Computed values

Task: estimate the DFT (PBEsol) result for the band of the Si-H stretch of SiH bonded to three Si (one mode per cell) at the reacting site after the step SiH2Cl2(g) → SiHCl2* + H* (at two bonded surface atoms (bare Ge and bare Ge)) on Si(110) covered with hydrogen except at the reacting site (1.3 nm² cell) (remark: not checked against measurements; the product may have lower forms; rough, from few k-points).
Answer: per-cell infrared absorption intensity summed over x and y in the surface plane 3.0 km/mol

Q: What does r2SCAN+rVV10//rev-vdW-DF2 give for Al(C2H5)(CH3) adsorbed on Al-terminated Al3Ti(110) (remark: the same calculation in rev-vdW-DF2 missed its lab check; some starts fell apart, so it may be short-lived)?
A: The formation energy relative to Al(s), CH4(g) and H2(g) is 1.33 eV.

Task: estimate the HSE06 (relaxed in HSE06) result for molecular O2 at an interstitial site in a-Ga-Zn-O (Ga:Zn atomic ratio 1:1) (at a site beside a void where it rests at charge 0 as a triplet O2 molecule, with O bonded to no metal, and O bonded to no metal, Fermi level at the conduction band minimum, against O2 gas) (remark: a learned potential made the glass; not checked against measurements, and a related check on crystals missed; without dispersion; one site in one model).
Answer: formation energy in charge state 0 0.80 eV, formation energy in charge state -1 -0.28 eV and formation energy in charge state -2 -1.18 eV

Task: estimate the RPBE result for tetragonal TiAl (space group #123) (L10 structure, in tension along [001], other stresses relaxed) (remark: not checked against measurements; in r2SCAN an instability sets in before the peak).
Answer: critical engineering strain ε_c at peak tensile stress 35 %

Q: What does r2SCAN with semicore states give for an In atom (bonded to 5 O at 2.03 to 2.27 Å) in amorphous phase of In-Ga-Zn-O with 3:2:1 cation stoichiometry (defect-free, quenched sample 2) (remark: such values missed their lab check, which had only other elements; a learned potential made the glass)?
A: The ¹¹⁵In quadrupolar coupling constant C_Q is 140 MHz.

Q: What does hybrid DFT (HSE06) give for an O atom (bonded to 2 Si at 1.61 to 1.63 Å with an angle of 143°; 4.8 Å from the defect's centre; 3.2 Å into the amorphous SiO2 from the interface at the Ga face (0001) of GaN) at an O vacancy (charge 0; 1.2 Å into the amorphous SiO2 from the interface at the Ga face (0001) of GaN) in a stack of SiO2 on the polar faces of GaN (remark: one small model of the interface)?
A: The net charge on O from ground-state IAO population analysis is -0.92 e.

Q: What does hybrid DFT (HSE06) give for substitutional sodium on the gallium site in GaN (charge +1, spin 3/2, about C3v symmetry, nucleus: Ga with 4 N at 1.94 to 1.95 Å, 3.45 Å from the atom with the most spin, mean of 3 alike) (remark: the sign means little, as η is near 1)?
A: The ⁶⁹Ga nuclear quadrupole coupling eQV_zz/h is 2.19 MHz and the quadrupole asymmetry parameter is 0.96.

Q: What does PBE0-D3(BJ)//ωB97X-D3(BJ) give for gaseous ReF4 (name: rhenium tetrafluoride) (remark: the doublet is spin-contaminated, so the true gap may differ much)?
A: The ΔE_el(quartet → doublet) is 0.34 eV.

Task: estimate the r2SCAN+rVV10 result for Al adatom on Al(111), 3% biaxial compression.
Answer: d_min(adatom–Al) at the lowest-energy adsorption site 2.67 Å, height above the topmost atom of the clean surface at the most stable adsorption site 2.09 Å, size of the adatom's Hirshfeld spin moment at its lowest-energy binding site 0.00 Bohr magnetons and hcp−fcc hollow-site energy difference -0.025 eV

Q: What does ωB97M-V//r2SCAN+rVV10 give for the reaction SiMe2(nBu)(NMe2) → SiMe2(nBu)* + NMe2* (SiMe2(nBu)(NMe2) = butyl(dimethylamino)dimethylsilane) on amorphous HfO2 with 6.7 OH per nm² (1.19 nm² cell) (remark: not checked against measurements; one patch of a glass that a learned potential made)?
A: The final-state energy with products adsorbed, relative to reactants at infinite separation is 0.16 eV.

Q: What does rev-vdW-DF2 give for CH2C(C)CCCH(a) → CH2C(C)C(a) + CHC(a) on the ruthenium (10-15) surface?
A: The length of the breaking C-C bond at the TS is 2.02 Å, the magnitude of the imaginary vibrational wavenumber at the saddle point, slab kept rigid is 183 1/cm, the Bader charge on the adsorbate in the transition state (net) is -1.66 e and the ZPVE correction to the forward barrier height is -0.04 eV.

Q: What does scalar-relativistic PBE0 give for the isolated neutral Sr–Hg diatomic system (lowest electronic state found, classical scattering by the repulsive part of the potential, by centre-of-mass energy) (remark: not checked against measurements)?
A: The MTCS at 100 eV is 5.43 Å², the MTCS at 300 eV is 3.46 Å², the MTCS at 1000 eV is 1.99 Å² and the MTCS at 3000 eV is 1.09 Å².

Q: What does r2SCAN+rVV10 give for RuCp2 adsorbed on α-cristobalite SiO2(101) with 4.9 F per nm² (coverage 0.61 per nm², intact) (remark: not checked against measurements)?
A: The adsorbate binding energy E_b (more negative = stronger binding) is -0.47 eV.

Task: estimate the B3LYP-D4/C-PCM with 12 explicit outer waters result for HfCl2(OH)3(H2O)⁻ (aq) (octahedral, singlet).
Answer: mean bond length ⟨Hf–Cl⟩ 2.578 Å, average hafnium–hydroxide bond distance 2.043 Å, average Hf–O distance to the coordinated water molecules 2.255 Å, n_HB donated to outer-shell waters 4 and number of H-bonds accepted by the solute from the outer waters 8

Q: What does r2SCAN+rVV10 give for the 180° domain wall on (10-10) in R3c LiTaO3 (the X wall, at -1% biaxial strain across the polar axis) (remark: not checked against measurements)?
A: The calculated E_g (of a single domain, on the supercell's k-mesh) is 4.41 eV, the calculated E_g (with the walls, on the supercell's k-mesh) is 4.01 eV, the valence-band offset relative to a single domain is 0.05 eV and the change in conduction band minimum from the single-domain value is -0.36 eV.

Q: What does PBEsol on rescaled r2SCAN geometries give for a substrate-free layer, 0.63 nm thick, parallel to the (110) plane of cubic RhAl (space group #221) (3 atomic layers, with 8 N atoms/nm² adsorbed in an ordered layer on the top face) (remark: functionals differ widely on its moments)?
A: The DOS(E_F) normalised by the number of atoms in the conductor is 0.661 states/(eV atom).

Q: What does PBEsol on r2SCAN+rVV10 geometries give for rutile-phase TiO2 ((100) film at -2% biaxial strain, space group Pnnm, the ideal rutile cell's axes) (remark: this method missed its lab check)?
A: The a-axis high-frequency permittivity ε_∞ is 7.42, the relative permittivity at optical frequencies for E ∥ b is 7.11 and the high-frequency relative permittivity parallel to the c axis is 8.79.

Task: estimate the hybrid DFT (HSE06) result for fluorine interstitial in melt-quenched amorphous InGaZnO4 (3 K/ps) (at a site where it rests at charge -1 as a fluoride ion, with F bonded to Ga at 1.99 Å, In at 2.19 Å, Fermi level at the conduction band minimum, against ½F2) (remark: a learned potential made the glass; not checked against measurements; one site in one model).
Answer: formation energy in charge state -1 -3.52 eV

Task: estimate the PBEsol on r2SCAN geometries result for an O vacancy (2.1 Å into the monoclinic HfO2(010) from the electrode's outer plane; nearest its centre are O at 1.6 Å, O at 2.0 Å and Hf at 2.1 Å) in a stack of monoclinic HfO2(010) between TiN(001) electrodes with 7.5 more O per nm² (remark: atoms' shifts narrowly missed their lab check; one small model of the interface; includes a wider rearrangement of the stack).
Answer: defect-induced initial-state Ti 2p core-level shift for one atom 3.3 Å from the defect center 0.06 eV, defect-induced initial-state Hf 4f core-level shift for one atom 3.4 Å from the defect center 0.48 eV, defect-induced initial-state O 1s core-level shift for one atom 3.4 Å from the defect center 0.01 eV, defect-induced initial-state N 1s core-level shift for one atom 3.4 Å from the defect center 0.02 eV and defect-induced initial-state O 1s core-level shift for one atom 3.5 Å from the defect center 0.03 eV

Task: estimate the B2GP-PLYP-D3(BJ)//ωB97X-D3(BJ) result for the gas-phase dissociative electron attachment e⁻ + AsOCl3 → AsCl3⁻ + O (remark: not checked against measurements).
Answer: E_th (thermochemical, 0 K) 1.20 eV

Q: What does rev-vdW-DF2 give for CHC-covered Sc/Si-terminated ScSi(010) (c < a < b setting) (1.16 nm² cell) (remark: not checked against measurements)?
A: The mean reaction energy per adsorbate for forming the adlayer from CH4(g) and H2(g), at 6.9 nm⁻² is 3.41 eV.

Q: What does CCSD(T)//ωB97X-D3(BJ) give for the reaction IrO2F(g) + e⁻ → IrO2(g) + F⁻(g) (remark: not checked against measurements; some of this molecule's thresholds have a large triples correction)?
A: The E_th (thermochemical, 0 K) is 0.73 eV.

Task: estimate the r2SCAN+rVV10 result for AlCl3 adsorbed on bare Ge(100), with buckled dimers (p(2×2)) (coverage 0.78 per nm², intact).
Answer: substrate deformation energy E_def,sub 0.35 eV, adsorbate preparation energy 1.16 eV, interaction energy (E_int) of the distorted fragments, adsorbate and surface -3.29 eV, adsorption energy contribution from nonlocal vdW correlation -0.31 eV, ΔZPE of adsorption 0.01 eV and highest harmonic wavenumber of the adsorbate 555 1/cm

Q: What does RPBE//rev-vdW-DF2 give for MoOCl2* → MoCl2* + O* on the Si-terminated Mo3Si(110) surface (remark: this method puts whole depositions too far uphill)?
A: The energy of reaction with all species adsorbed separately is 0.13 eV.

Q: What does RPBE on r2SCAN geometries give for substitutional manganese on the aluminum site in cubic Al3Sc (space group #221)?
A: The local magnetic moment on Mn is 3.03 Bohr magnetons.

Q: What does PBE0-D3(BJ)//ωB97X-D3(BJ) give for the electron-induced heterolytic cleavage SnO(OH) → Sn(OH)⁺ + O⁻ in the gas phase (remark: not checked against measurements)?
A: The E_th (thermochemical, 0 K) is 8.88 eV.

Q: What does LDA on r2SCAN geometries give for the I1 stacking fault on (0001) in BeO (space group P63mc) (under 2% compressive biaxial strain in the plane)?
A: The change in electron potential energy across the fault in the direction of the cation face is -0.100 eV.

Task: estimate the ωB97M-V//r2SCAN+rVV10 result for the reaction Zn* + 2 F* + en(g) → Zn vacancy + ZnF2(en)(g) (en = ethylenediamine) at a top Zn atom (originally bonded to 4 F and 1 O) on surface-fluorinated wurtzite ZnO(10-10), θ(F) = 11.9 nm⁻² (1.34 nm² cell) (remark: not checked against measurements; the surface is metastable, as it has a lower form).
Answer: energy change of the overall reaction per etched atom 1.04 eV

Task: estimate the r2SCAN+rVV10//rev-vdW-DF2 result for Ru(CO)4 adsorbed on Al-terminated RuAl(100) precovered with 3.7 C2H5 per nm² (1.07 nm² cell) (remark: the same calculation in rev-vdW-DF2 missed its lab check on clean surfaces; it may split as it lands).
Answer: adsorption energy ΔE_ads (exothermic negative) -2.71 eV and adsorption energy penalty vs. the clean surface (positive = weaker binding) 0.44 eV

Task: estimate the rev-vdW-DF2 result for RhCl(CO)2(a) → RhCl(CO)(a) + CO(a) on the rhodium (211) surface (remark: this method missed its lab check; it probably has a faster way to split).
Answer: energy barrier for the surface reaction from the adsorbed initial state 0.04 eV and E_TS − E(gas-phase reactant) -4.34 eV

Task: estimate the ωB97M-V//ωB97X-D3(BJ) result for gaseous NiFCl (name: chlorofluoronickel) (remark: not checked against measurements).
Answer: vertical IP 11.77 eV, vertical electron affinity (VEA) 2.49 eV, EA (adiabatic) 2.59 eV and VDE of the anion 2.75 eV

Task: estimate the RPBE ΔSCF on r2SCAN+rVV10 geometries result for a Cl atom (bonded to Ir of the surface) of reacted PCl3 (split into Cl2P (on Ir and O) and Cl (on Ir)) on p(2×2)-O/Ir(111) (0.25 ML, fcc hollow) (coverage 0.98 per nm²) (remark: its lab check passed, but had no case like this; other products may be lower).
Answer: Cl 2p3/2 core-level binding energy (CLBE, Fermi-level reference, aligned to one measured peak) 197.01 eV